Calculated properties

At the HSE06 level, a Ga DB backed by three N atoms near the GaN(1-100)/Si3N4 interface (depth in GaN = 0.6 Å, relative to interface 1) (remark: one site in one model; this method failed its lab check on Si and SiC) shows a defect level above the GaN VBM for a change of charge from 0 to +1 with atoms frozen in the initial-state geometry of 2.11 eV, a relaxation energy after the vertical transition from charge 0 to +1 of 0.95 eV and an offset ΔQ of the potential energy minima in the configuration coordinate diagram, +1/0 of 3.0 amu^½ Å.